Computed values

At the DFT (r2SCAN) level, half-Heusler LiZnSb shows an E_compound − E_competing phases of -48 meV per atom.
According to DFT (r2SCAN), tetragonal gold thallium silicide (Au₃TlSi) (No. 129) has an E_compound − E_competing phases of 40 meV per atom.
At the r2SCAN+D4 level, ThTe2Br2 (P-1) shows an E_compound − E_competing phases of 19 meV per atom.
According to DFT (r2SCAN), Hf3Nb3H (Pmm2) has an E_compound − E_competing phases of 69 meV per atom and a total DOS at the Fermi energy of 1.11 per eV per atom.
At the r2SCAN+rVV10 level, trigonal Ga₄SeS₃ (No. 156) shows an E_compound − E_competing phases of 9 meV per atom and a cohesive energy per atom of 3.75 eV per atom.
According to DFT (r2SCAN), monoclinic sodium bismuth sulfide (NaBiS₂) (No. 15) has an E_compound − E_competing phases of 18 meV per atom.
At the r2SCAN+rVV10 level, trigonal K₈Li₆Be₆GeF₃₀ (No. 143) shows an E_compound − E_competing phases of 30 meV per atom.
According to optB86b-vdW, NO2Cl (P21) has an E_compound − E_competing phases of 31 meV per atom.
At the DFT (r2SCAN) level, cubic intermetallic LiIrPtAl (No. 216) shows an E_compound − E_competing phases of 26 meV per atom and a total DOS at the Fermi energy of 0.23 per eV per atom.
At the r2SCAN+U level, monoclinic lithium vanadium oxide (Li₂VO₃) (No. 12) shows an E_compound − E_competing phases of 25 meV per atom.
At the r2SCAN+rVV10 level, TaO2F (Pmma) shows an E_compound − E_competing phases of 13 meV per atom.
According to DFT (r2SCAN), orthorhombic sodium lithium hydride (NaLi₂H₃) (No. 71) has an E_compound − E_competing phases of 37 meV per atom.
At the DFT (r2SCAN) level, cubic lithium cobalt aluminum silicide (LiCoAlSi) (No. 216) shows an E_compound − E_competing phases of 64 meV per atom and a total DOS at the Fermi energy of 0.31 per eV per atom.
At the DFT (r2SCAN) level, Ba3ZrO5 (Pmm2) shows an E_compound − E_competing phases of 15 meV per atom.
According to r2SCAN+rVV10, orthorhombic sodium niobium sulfide (NaNbS₃) (No. 33) has an E_compound − E_competing phases of 100 meV per atom.
According to r2SCAN+rVV10, NiP8 (C2/m) has an E_compound − E_competing phases of 37 meV per atom.
According to r2SCAN+D4, monoclinic platinum iodide (PtI₂) (No. 12) has an E_compound − E_competing phases of 49 meV per atom.
According to DFT (r2SCAN), tetragonal strontium palladium silicide (SrPd₂Si₂) (No. 139) has an E_compound − E_competing phases of -12 meV per atom and a total DOS at the Fermi energy of 0.54 per eV per atom.
According to DFT (r2SCAN), RbNi3Se4 (P6/mmm) has an E_compound − E_competing phases of 40 meV per atom and a total DOS at the Fermi energy of 0.52 per eV per atom.
According to DFT (r2SCAN), KPd3Bi4 (P-3m1) has an E_compound − E_competing phases of 30 meV per atom and a total DOS at the Fermi energy of 0.44 per eV per atom.
At the DFT (r2SCAN) level, monoclinic Na₂BH₄ (No. 11) shows an E_compound − E_competing phases of 67 meV per atom and a total DOS at the Fermi energy of 0.10 per eV per atom.